Ni2IBr3 [P-3m1] / r²SCAN+U+rVV10 shifted to the HSE06 gap / refractive index for 589 nm light polarised normal to the c axis 2.30 / RI at 589 nm (along c) 2.22
Pb(OH)Br [Pnma] / r²SCAN shifted to the HSE06 gap / refractive index along the a axis at 589 nm 2.18 / refractive index n along [010] at λ = 589 nm 2.23 / RI at 589 nm (along c) 2.27
Rb8Bi2Se [Immm] / r²SCAN shifted to the HSE06 gap + SOC / refractive index along the a axis at 589 nm 2.48 / refractive index n along [010] at λ = 589 nm 2.86 / RI at 589 nm (along c) 2.63
RbLaSe$_{2}$ [P6$_{3}$/mmc] / r²SCAN+rVV10 shifted to the HSE06 gap / refractive index for 589 nm light polarised normal to the c axis 2.41 / RI at 589 nm (along c) 2.26